Simulation summary

When Cu₂CdSiTe₄ (001) with a zinc telluride (100) overlayer is calculated with r²SCAN+rVV10, the work of separation per unit area is 0.905 J m⁻², the shortest nearest-neighbour distance across the interface is 2.55 angstrom and the interfacial dipole energy is 0.676 eV.
We ran r²SCAN+rVV10 on lithium fluoride (100) with a lead tetrafluoride (001) overlayer and found that its work of separation per unit area is 0.151 J m⁻², its shortest nearest-neighbour distance across the interface is 2.54 angstrom and its interfacial dipole energy is 0.458 eV.
We ran r²SCAN+rVV10 on aluminum phosphide (111)A with a hexagonal silicon nitride (0001) overlayer and found that its work of separation per unit area is 2.94 J m⁻², its shortest nearest-neighbour distance across the interface is 1.83 angstrom and its interfacial dipole energy is 1.40 eV.
When P63/mmc Hf(0001) on 4H SiC(0001)A, fit 2 is calculated with r²SCAN+rVV10 (remark: this method failed a lab check: work of separation), the work of separation per unit area is 5.28 J m⁻².
We ran r²SCAN+rVV10 on tungsten mononitride (0001) with a molybdenum (111) overlayer, lattice match 2 and found that its work of separation per unit area is 5.80 J m⁻², its shortest nearest-neighbour distance across the interface is 2.46 angstrom and its work function difference (film minus the substrate) is -1.28 eV.
We ran r²SCAN+rVV10 on tantalum diboride (0001) with a magnesium (0001) overlayer, lattice match 2 and found that its work of separation per unit area is 3.29 J m⁻², its shortest nearest-neighbour distance across the interface is 3.02 angstrom and its work function difference (film minus the substrate) is -1.03 eV.
When c-BN (110) with a strontium (101̄0) overlayer is calculated with r²SCAN+rVV10 (remark: this method failed a lab check: work of separation), the work of separation per unit area is 1.02 J m⁻².
When gallium arsenide (100) with a cubic carbon (100) overlayer is calculated with r²SCAN+rVV10, the work of separation per unit area is 2.93 J m⁻² and the shortest nearest-neighbour distance across the interface is 2.01 angstrom.
When tin selenide (100) (Pnma) with a beryllium oxide (0001)A overlayer is calculated with r²SCAN+rVV10, the work of separation per unit area is 0.535 J m⁻², the shortest nearest-neighbour distance across the interface is 2.18 angstrom and the interfacial dipole energy is -1.07 eV.
We ran r²SCAN+rVV10 on hexagonal gallium nitride (101̄0) with an aluminum fluoride (011̄2) overlayer and found that its work of separation per unit area is 0.994 J m⁻², its shortest nearest-neighbour distance across the interface is 1.91 angstrom and its interfacial dipole energy is 1.70 eV.
When Pm-3m BaNbO3(111) on R-3 CaSnF6(11-20), fit 2 is calculated with r²SCAN+rVV10 (remark: this method failed a lab check: work of separation), the work of separation per unit area is 3.44 J m⁻².
When zinc monoantimonide (010) with a neodymium monoselenide (100) overlayer is calculated with r²SCAN+rVV10 (remark: this method failed a lab check: work of separation), the work of separation per unit area is 0.996 J m⁻².
When ScPt (111) with a hexagonal cobalt (101̄1) overlayer is calculated with r²SCAN+rVV10, the work of separation per unit area is 3.33 J m⁻², the shortest nearest-neighbour distance across the interface is 2.48 angstrom and the work function difference (film minus the substrate) is 0.555 eV.
We ran r²SCAN+rVV10 on Zn₂PN₃ (100) with a platinum(II) sulfide (112) overlayer and found that its work of separation per unit area is 0.964 J m⁻², its shortest nearest-neighbour distance across the interface is 2.18 angstrom and its interfacial dipole energy is 0.721 eV.
We ran r²SCAN+rVV10 on Ti₂AlC (0001) with a diyttrium carbide (0001) overlayer and found that its work of separation per unit area is 2.97 J m⁻², its shortest nearest-neighbour distance across the interface is 3.16 angstrom and its work function difference (film minus the substrate) is -0.715 eV.
We ran r²SCAN+rVV10 on P63/mcm Hf5Ge3(0001) on P63mc AlN(10-10) (remark: this method failed a lab check: work of separation) and found that its work of separation per unit area is 2.52 J m⁻².
We ran r²SCAN+rVV10 on cesium auride (110) with a cesium bromide (110) overlayer and found that its work of separation per unit area is 0.527 J m⁻², its shortest nearest-neighbour distance across the interface is 3.68 angstrom and its interfacial dipole energy is 0.251 eV.
When InGaSb₂ (100) [zincblende (110)] with a xenon (100) overlayer is calculated with r²SCAN+rVV10, the work of separation per unit area is 0.139 J m⁻², the shortest nearest-neighbour distance across the interface is 4.12 angstrom and the interfacial dipole energy is -0.238 eV.
When Fm-3m SrF2(111) on P-3m1 La2O2Se(0001), fit 2 is calculated with r²SCAN+rVV10, the work of separation per unit area is 0.642 J m⁻², the shortest nearest-neighbour distance across the interface is 2.42 angstrom and the interfacial dipole energy is -0.221 eV.
When monoclinic alumina (100) with a calcium dialuminate (100) overlayer is calculated with r²SCAN+rVV10, the work of separation per unit area is 0.793 J m⁻², the shortest nearest-neighbour distance across the interface is 1.90 angstrom and the interfacial dipole energy is -0.906 eV.
We ran r²SCAN+rVV10 on hafnium disulfide (0001) with a neodymium oxyselenide (0001) overlayer and found that its work of separation per unit area is 0.372 J m⁻², its shortest nearest-neighbour distance across the interface is 2.90 angstrom and its interfacial dipole energy is -0.359 eV.
When dysprosium oxide (110) with a cubic gallium nitride (110) overlayer is calculated with r²SCAN+rVV10, the work of separation per unit area is 1.69 J m⁻², the shortest nearest-neighbour distance across the interface is 1.86 angstrom and the interfacial dipole energy is 2.30 eV.
We ran r²SCAN+rVV10 on zinc orthostannate (010) [spinel (110)] with a zinc rhodium oxide (110) overlayer, lattice match 2 and found that its work of separation per unit area is 2.41 J m⁻², its shortest nearest-neighbour distance across the interface is 1.94 angstrom and its interfacial dipole energy is -0.701 eV.
When Fm-3m PbF2(111) on R-3c Ga2O3(0001) is calculated with r²SCAN+rVV10, the work of separation per unit area is 1.17 J m⁻², the shortest nearest-neighbour distance across the interface is 1.91 angstrom and the interfacial dipole energy is -0.731 eV.